Calculated properties

Task: estimate the MS-PBEl result for the (0001) Pt2AgTe3 surface (space group P-3m1) (10.3 Å film).
Answer: electronic DOS in a window of about ±0.2 eV centered on the Fermi energy 0.237 states/eV per atom

Q: What does PBEsol give for a neutral N vacancy (site 5 of 5) in Ga3Al3N5P (space group Pm) (24-atom cell, from the pure elements)?
A: The defect formation energy is 3.83 eV.

Task: estimate the vdW-DF2 result for Hf substituting for Nb (site 1 of 2) in TiNb3Mo4 (space group Pmmm) (8.33% Hf).
Answer: electronic DOS in a window of about ±0.4 eV centered on the Fermi energy 1.135 states/eV per atom

Q: What does PBEsol give for the (010) VRh5 surface (space group Cmmm) (5.6 Å film)?
A: The work function Φ is 4.89 eV.

Task: estimate the HSE06 result for a neutral W vacancy (site 4 of 4) in W5Mo7 (space group P2/m) (24-atom cell, Mo-rich) (remark: doubtful: it includes the strain energy of another functional's geometry).
Answer: defect formation energy 4.02 eV

Q: What does BEEF-vdW give for Al_{As} in SrIr2As2 (space group I4/mmm) (1 in 10)?
A: The electronic DOS in a window of about ±0.4 eV centered on the Fermi energy is 0.458 states/eV per atom.

Q: What does HSE06 give for neutral V_{Ru} (site 5 of 8) in ordered W0.75Mo0.25Ru3 (space group Pmm2) (32-atom cell)?
A: The electronic DOS in a window of about ±0.4 eV centered on the Fermi energy is 0.756 states/eV per atom.

Q: What does LDA give for an atomically thin sheet of tetragonal bismuth oxybromide (3 layers)?
A: The EA is 5.08 eV.

Task: estimate the HSE06 result for Pd_{Co} (site 2 of 2) in TiCo4Al5 (space group P4/mmm) (1 in 16).
Answer: electronic DOS in a window of about ±0.4 eV centered on the Fermi energy 0.261 states/eV per atom

Q: What does r2SCAN give for BAl4PSb2As2 (space group Pm)?
A: The theoretical density is 3.933 g cm⁻³, the avg. NN distance r_NN is 2.381 Å, the lattice constant a is 6.939 Å, the lattice constant b is 4.005 Å, the c is 16.67 Å and the cell angle beta (conventional cell) is 98.02 °.

Q: What does HSE06 give for Y3GeC (space group Cmcm)?
A: The calculated band gap is 0.00 eV.

Task: estimate the PBEsol result for the (110) Y4AgZn surface (space group P4/mmm) (7.5 Å film).
Answer: electronic DOS in a window of about ±0.2 eV centered on the Fermi energy 1.227 states/eV per atom

Q: What does PBEsol give for YPt2Cu2 (space group I4/mmm)?
A: The bulk modulus K is 145 GPa.

Task: estimate the PBEsol result for a thin (001)-oriented layer of Sc3Ir2Ga4 (about 14 Å thick (on the ordered crystal's own axes), with Al for the outermost Ga).
Answer: work function Φ 4.27 eV

Task: estimate the PBEsol result for FrPtF6 (space group R-3m).
Answer: lattice constant a 5.724 Å and c 15.94 Å

Q: What does MACE-MPA-0 (machine-learned potential) give for Ti2NbPd8 (space group C2/m)?
A: The lowest zone-centre optic mode frequency (negative when imaginary) is 81.11 cm-1.

Q: What does r2SCAN give for C_{B} in hP6-tungsten diboride (1 in 16)?
A: The electronic DOS in a window of about ±0.4 eV centered on the Fermi energy is 0.150 states/eV per atom.

Q: What does SOGGA11-X give for stannite-type copper zinc germanium selenide (remark: doubtful)?
A: The calculated largest gap near E_F is 2.641 eV.
Experimentally, Cu2ZnGeSe4 (tetragonal) has a band gap of 1.63 eV.

Q: What does r2SCAN give for InBSb2 (space group P3m1)?
A: The volume is 26.0 Å³ per atom.

Q: What does BEEF-vdW give for Pd substituting for Pt (5-fold site) in LaPt2Ga (space group Pnma) (1 in 16)?
A: The electronic DOS in a window of about ±0.4 eV centered on the Fermi energy is 0.523 states/eV per atom.

Task: estimate the r2SCAN result for neutral V_{Cd} (site 1 of 2) in Cd3ZnS2Se2 (space group Cmm2) (32-atom cell).
Answer: average nearest-neighbor outward relaxation at the defect site -0.153 Å and greatest distance moved by any host atom 0.259 Å

Q: What does HSE06 give for the (11-20) SrMg2Rh surface (space group R3m) (11.5 Å film)?
A: The calculated band gap is 0.00 eV.

Q: What does PBEsol give for LaPtGa2 (space group Cmcm)?
A: The volume is 20.8 Å³ per atom.

Q: What does HSE06 give for the (010) Ti3InN surface (space group C2/m) (4.1 Å film) (remark: doubtful: it includes the strain energy of another functional's geometry)?
A: The surface energy σ is 1.70 J/m2.